compound; space group; method; density [g/cm³]; energy above competing phases [meV/atom]; cohesive energy [eV/atom]; states at Fermi level [per eV per atom]
cadmium indium tin arsenide (CdIn2SnAs4); #121; r2SCAN; 5.55; 1; 2.87; 0.00